DFT-r2SCAN run on CdLa2SiO6 (R-3) (remark: without LO-TO splitting) finished: maximum zone-center phonon frequency (no LO-TO splitting) = 733 1/cm
DFT-HSE06 run on HfCuNi3Zn (R3m) finished: calculated bandgap = 0.0 eV
DFT-HSE06 run on Ag2Ga2GeO6 (C2/m), pressurized to 9 GPa finished: volume = 12 Å³ per atom
DFT-HSE06 run on CuPt-ordered Ga2PAs (R3m), +1% biaxial strain in the (0001) plane, other dimensions held finished: calculated min. direct gap = 1.747 eV [experimental value: GaP0.5As0.5 (alloy, F-43m): smallest direct gap 2.04 eV (polycrystal, 1e+17 carriers per cm³, 300 K, electroreflectance)]
DFT-HSE06 run on GaAl3Sb3As (Pmm2), ε_biax = +1.5% in the (100) plane finished: cell length a = 4.245 Å, length of lattice vector b = 8.690 Å, c = 6.119 Å, density = 4.347 g/cm^3, average distance from each atom to its closest neighbor = 2.590 Å, d_min(As–first shell) = 2.509 Å
MACE-MPA-0 (machine-learned potential) run on Y2Lu2O (P4/mmm) finished: formation energy per atom = -1.1 eV per atom
vdW-DF-C09 run on LaIrGe3 (I4mm) finished: formation energy per atom = -0.7 eV per atom
r2SCAN+SOC run on Heusler Co2FeSi, ε_biax = +0.75% in the (001) plane finished: net magnetization = 1.5 μ_B/atom [experimental value: unstrained Co2FeSi (L2_1 Heusler, Fm-3m): saturation moment per atom 1.5 μB]